DFT results

HSE06 on r²SCAN geometries predicts that an In atom (neighbours O at 2.09, 2.10, 2.12 and 2.40 Å; nearest metal Ga at 3.17 Å; 2.31 Å from the defect) with the most spin in its sphere at an O vacancy (charge +1; the missing O was bonded to 3 In; nearest metals In at 2.2 Å, In at 2.3 Å, In at 3.0 Å, Zn at 3.2 Å and In at 3.7 Å) in amorphous InGaZnO4 of low density (4.75 g/cm³) (remark: a learned potential made the glass; this form is never the stable one in HSE06) has an atomic s spin population ρs in the PAW sphere of 0.076 electrons, a spin-up minus spin-down p occupancy of the atom's PAW sphere of 0.031 electrons and an on-site d spin population (PAW sphere) of 0.008 electrons.